Ti2AlN(10-10) deposited on hexagonal GaN(10-10) by r2SCAN+rVV10 (remark: this method failed a lab check: work of separation) → work of separation W_sep 1.67 J m-2